Calculated properties

compound; case; method; remark; Fermi contact term for ⁶⁹Ga [MHz]; Ga-69 dipolar hyperfine constant A_dip (A∥ = A_iso + 2A_dip) [MHz]
GaN; germanium–fluorine defect pair (Ge_{Ga}–F_{i}), charge +1, spin 1/2, about C1 symmetry, nucleus: Ga with 4 N at 1.94 to 2.00 Å, 1.94 Å from the atom with the most spin; DD-PBE0 on HSE06 geometries; "this charge is never the stable one; the isotropic part lacks core polarization"; -71.8; -1.63